When Ni2NbAl intermetallic (P63/mmc) is calculated with r²SCAN, the mean atoms-in-molecules (AIM) charge on Ni is -1.54 e, the mean atoms-in-molecules (AIM) charge on Nb is 1.24 e and the mean atoms-in-molecules (AIM) charge on Al is 1.84 e.
When the magnesium palladium telluride MgPd7Te2 (I4/mmm) is calculated with r²SCAN, the Pd 4d partial density of states at the Fermi level per eV per Pd atom is 0.37, the Te 5s partial density of states at the Fermi level per eV per Te atom is 0.022 and the Te 5p partial density of states at the Fermi level per eV per Te atom is 0.65.